Simulation summary

| Formula | Case | Method | Remark | Net s spin on the atom (in its PAW sphere) [electrons] | Net p spin on the atom (in its PAW sphere) [electrons] | Net d spin on the atom (in its PAW sphere) [electrons] |
|---|---|---|---|---|---|---|
| amorphous InGaZnO$_4$ generated with a cooling rate of 270 K/ps | Ga atom (neighbours O at 1.80, 1.84 and 1.85 Å; nearest metal Zn at 2.88 Å; 1.98 Å from the defect) with the most spin in its sphere at an O vacancy (charge +1; the missing O was bonded to 2 Ga and 1 Zn; nearest metals Ga at 1.8 Å, Ga at 2.0 Å, Zn at 2.5 Å, Zn at 3.1 Å and In at 3.3 Å) | HSE06 on r2SCAN geometries | a learned potential made the glass; this form is never the stable one in HSE06 | 0.048 | 0.068 | 0.008 |